First-principles data

P$_{4}$SiSe$_{8}$ (space group F$\bar{4}$3m) by DFT-PBEsol -> average volume per atom 22.7 Å³/atom